Simulation summary

crystal	symmetry	case	functional	remark	E_f [eV]
Cd2Zn4SeTe5	P3m1	neutral Te interstitial, 36-atom cell, from the pure elements	PET-OMat-S (machine-learned potential)	doubtful	1.83